LuAg2GaS4 [I-4] by HSE06 (remark: without LO-TO splitting) -> ω_max(Γ) 352 cm^-1